Computed values

Q: What does PBEsol give for the (10-10) surface of alpha-NaS (space group P-62m) (11.0 Å film)?
A: The electron affinity is 3.52 eV.